DFT results

Within DFT (r2SCAN), CaPtSn [#62] is found to have a states at the Fermi level of 0.38 per eV per atom. La6Pt13In4 [#229] was studied in DFT (r2SCAN), where its states at the Fermi level equals 0.43 per eV per atom. TiFeGe [#189] was studied in DFT (r2SCAN), where its states at the Fermi level equals 0.51 per eV per atom. Ca3Cu2Zn2Si4 [#71] was studied in DFT (r2SCAN), where its states at the Fermi level equals 0.36 per eV per atom. Within DFT (r2SCAN), Zr2Ir2Al [Immm] is found to have a states at the Fermi level of 0.69 per eV per atom. Within DFT (r2SCAN), Ag2Au9Zn [P4/mmm] is found to have a states at the Fermi level of 0.29 per eV per atom. La4SnAsSe2 [#10] was studied in r2SCAN+rVV10, where its states at the Fermi level equals 0.30 per eV per atom. BaVN3 [#63] was studied in DFT (r2SCAN), where its states at the Fermi level equals 0.12 per eV per atom. Sc3Ga2Al4 [#12] was studied in DFT (r2SCAN), where its states at the Fermi level equals 0.38 per eV per atom. Within DFT (r2SCAN), Y4Zn2S [#12] is found to have a states at the Fermi level of 0.49 per eV per atom. PrNi4Cd [F-43m] was studied in DFT (r2SCAN), where its states at the Fermi level equals 0.46 per eV per atom. Within DFT (r2SCAN), CaMg9Pd3 [#12] is found to have a states at the Fermi level of 0.40 per eV per atom. Within DFT (r2SCAN), Ca5GaAl2 [#140] is found to have a states at the Fermi level of 0.63 per eV per atom. Sc2Hf3Fe2 [#12] was studied in DFT (r2SCAN), where its states at the Fermi level equals 0.80 per eV per atom. Within DFT (r2SCAN), V3Mo3Si2 [#25] is found to have a states at the Fermi level of 0.37 per eV per atom. Within DFT (r2SCAN), EuNiSi2 [#63] is found to have a states at the Fermi level of 0.58 per eV per atom.